At the GGA-PBEsol level, V substituting for Ti in HfZr2TiO8 in I-4 (1 in 4) shows a total spin magnetic moment of the cell of 0.998 μ_B and a max. atomic spin moment m_s of 0.909 μ_B.

At the vdW-DF level, a neutral Ca vacancy (6-fold site) in Ca3BAsO3 in P63/mmc (48-atom cell) (remark: doubtful: the moment doesn't fit the electron count, so bands are partly filled on this k-mesh) shows a total spin magnetic moment of the cell of 1.058 μ_B and a max. atomic spin moment m_s of 0.176 μ_B.

At the SCAN level, a neutral W vacancy in WO3 in Cmcm (32-atom cell) (remark: doubtful: the moment doesn't fit the electron count, so bands are partly filled on this k-mesh) shows a total spin magnetic moment of the cell of 1.333 μ_B and a max. atomic spin moment m_s of 0.765 μ_B.

According to PBE+D3(BJ), sulfur-site chlorine (site 3 of 5) in ordered Cd0.8Hg0.2S in #8 (site fraction 1/15) (remark: doubtful) has a total spin magnetic moment of the cell of 0.065 μ_B and a max. atomic spin moment m_s of 0.005 μ_B.

According to DFT-LDA, strontium-site lanthanum in tausonite (SrTiO3) (25% La substitution) (remark: doubtful) has a total spin magnetic moment of the cell of 0.003 μ_B and a max. atomic spin moment m_s of 0.000 μ_B.

According to PBE+D3, P substituting for Se (site 3 of 4) in In3GaSe4 in P3m1 (1 in 16) (remark: doubtful: the moment doesn't fit the electron count, so bands are partly filled on this k-mesh) has a total spin magnetic moment of the cell of 0.549 μ_B and a max. atomic spin moment m_s of 0.112 μ_B.

At the r²SCAN level, germanium-site antimony (site 1 of 2) in ordered Ge1.5Si1.5N4 in #5 (site fraction 1/6) shows a total spin magnetic moment of the cell of 0.999 μ_B and a max. atomic spin moment m_s of 0.191 μ_B.

At the revPBE+D3(BJ) level, a neutral missing cadmium atom (site 6 of 6) in Cd6 S1 Se4 Te1 in #156 (36-site supercell) (remark: doubtful: the moment doesn't fit the electron count, so bands are partly filled on this k-mesh) shows a total spin magnetic moment of the cell of 0.609 μ_B and a max. atomic spin moment m_s of 0.195 μ_B.

According to r2SCAN+rVV10, a neutral missing manganese atom in pyrochlore Y2Mn2O7 (44-site supercell) has a total spin magnetic moment of the cell of 17 μ_B and a max. atomic spin moment m_s of 2.541 μ_B.

At the GGA-PBEsol level, a neutral missing arsenic atom (next to 4 Ga) in Al1 As3 Ga2 in #156 (24-site supercell) (remark: doubtful: the moment doesn't fit the electron count, so bands are partly filled on this k-mesh) shows a total spin magnetic moment of the cell of 0.776 μ_B and a max. atomic spin moment m_s of 0.059 μ_B.

According to RPBE+D3, iodine-site tellurium in I1 K1 in #71 (doped with 25% tellurium and biaxially strained by -2.25% in the (110) plane) has a total spin magnetic moment of the cell of 1 μ_B and a max. atomic spin moment m_s of 0.344 μ_B.

According to GGA-PBE, a neutral missing germanium atom in phenacite-type Ge3N4 (28-site supercell) has a total spin magnetic moment of the cell of 4 μ_B and a max. atomic spin moment m_s of 0.717 μ_B.

According to GGA-PBEsol, germanium-site aluminum (site 1 of 2) in ordered Ge1.5Sn1.5N4 in #5 (8.33% Al substitution) has a total spin magnetic moment of the cell of 1 μ_B and a max. atomic spin moment m_s of 0.152 μ_B.

At the GGA-PBE level, oxygen-site nitrogen (4-fold site) in Al1 In1 O3 in #155 (4.17% N substitution) shows a total spin magnetic moment of the cell of 1 μ_B and a max. atomic spin moment m_s of 0.471 μ_B.

At the PBE0 level, a neutral missing gold atom in ordered K0.5Rb0.5Au in #225 (32-site supercell) (remark: doubtful: the k-mesh, or the interpolation on it, may be too coarse) shows a total spin magnetic moment of the cell of 1 μ_B and a max. atomic spin moment m_s of 0.005 μ_B.

According to GGA-PBEsol, a neutral missing oxygen atom in anatase TiO2 (30-site supercell) (remark: doubtful) has a total spin magnetic moment of the cell of 0.381 μ_B and a max. atomic spin moment m_s of 0.040 μ_B.

According to DFT-LDA, a neutral missing aluminum atom (site 1 of 3) in Al3 O6 Sc1 in #146 (40-site supercell) has a total spin magnetic moment of the cell of 3 μ_B and a max. atomic spin moment m_s of 0.339 μ_B.

According to RPBE, a neutral missing magnesium atom in Mg1 O3 Zn2 in #119 (30-atom supercell at -2.4% (001) epitaxial strain) has a total spin magnetic moment of the cell of 1.944 μ_B and a max. atomic spin moment m_s of 0.213 μ_B.

At the r2SCAN+D3(BJ) level, chromium-site tantalum in Cr1 O3 in #40 (12.5% Ta substitution) shows a total spin magnetic moment of the cell of 1.001 μ_B and a max. atomic spin moment m_s of 0.614 μ_B.

At the r²SCAN level, a neutral missing magnesium atom in ordered Mg0.25Cd0.5Zn0.25S in #6 ((001) biaxial strain ε = -1.2% (a {10-10} plane of the underlying hexagonal structure), 32 atoms per cell) (remark: doubtful: the moment doesn't fit the electron count, so bands are partly filled on this k-mesh) shows a total spin magnetic moment of the cell of 1.779 μ_B and a max. atomic spin moment m_s of 0.218 μ_B.

At the TPSS level, a neutral missing indium atom (site 2 of 3) in ordered In0.5Ga0.5P in #6 (24-site supercell) (remark: doubtful) shows a total spin magnetic moment of the cell of 0.259 μ_B and a max. atomic spin moment m_s of 0.097 μ_B.

According to r²SCAN, neutral antisite antimony on the iron sublattice in half-Heusler TaFeSb (24-site supercell) (remark: doubtful) has a total spin magnetic moment of the cell of 0.250 μ_B and a max. atomic spin moment m_s of 0.159 μ_B.

At the GGA-PBEsol level, sulfur-site arsenic (next to 6 Ca) in Ba1 Ca2 S3 in #164 (site fraction 1/12) shows a total spin magnetic moment of the cell of 1 μ_B and a max. atomic spin moment m_s of 0.305 μ_B.

According to r2SCAN+rVV10, indium-site cadmium in Br1 In1 O1 in #59 (site fraction 1/8) has a total spin magnetic moment of the cell of 0.986 μ_B and a max. atomic spin moment m_s of 0.132 μ_B.

At the r2SCAN+rVV10 level, a neutral F interstitial in GeSiO4 in Cmmm (24-atom cell) shows a total spin magnetic moment of the cell of 1 μ_B and a max. atomic spin moment m_s of 0.598 μ_B.

At the r²SCAN level, a neutral missing potassium atom in F6 Ge1 K2 in #147 (27-site supercell) shows a total spin magnetic moment of the cell of 1 μ_B and a max. atomic spin moment m_s of 0.077 μ_B.

According to DFT-LDA, Al substituting for Zn in Cs3ZnBr5 in I4/mcm (1 in 4) has a total spin magnetic moment of the cell of 0.999 μ_B and a max. atomic spin moment m_s of 0.351 μ_B.

According to GGA-PBEsol, a neutral missing tin atom in ordered Sn0.5Si0.5O2 in #65 (24-site supercell) (remark: doubtful: the moment doesn't fit the electron count, so bands are partly filled on this k-mesh) has a total spin magnetic moment of the cell of 1.004 μ_B and a max. atomic spin moment m_s of 0.142 μ_B.

According to GGA-PBE, a neutral missing cadmium atom (site 5 of 5) in ordered CdS0.6Se0.4 in #160 (30-site supercell) (remark: doubtful: the moment doesn't fit the electron count, so bands are partly filled on this k-mesh) has a total spin magnetic moment of the cell of 1.148 μ_B and a max. atomic spin moment m_s of 0.155 μ_B.

According to GGA-PBEsol, a neutral interstitial lithium atom in pyrochlore La2Ti2O7 (44-site supercell) (remark: doubtful: the moment doesn't fit the electron count, so bands are partly filled on this k-mesh) has a total spin magnetic moment of the cell of 0.801 μ_B and a max. atomic spin moment m_s of 0.101 μ_B.

According to r2SCAN+rVV10, zinc-site gold in rutile ZnF2 (site fraction 1/8) has a total spin magnetic moment of the cell of 1 μ_B and a max. atomic spin moment m_s of 0.669 μ_B.

At the GGA-PBEsol level, selenium-site phosphorus in ordered MnS0.5Se0.5 in #166 (site fraction 1/7) (remark: doubtful) shows a total spin magnetic moment of the cell of 0.001 μ_B and a max. atomic spin moment m_s of 3.834 μ_B.